crystal, symmetry, system, method, remark, M_tot per cell [Bohr magnetons], highest spin magnetic moment among all atomic sites [Bohr magnetons]
hexagonal WO3, P6/mmm, "neutral O vacancy (site 1 of 2), 24-atom cell", SCAN, "doubtful: the moment doesn't fit the electron count, so bands are partly filled on this k-mesh", 0.687, 0.282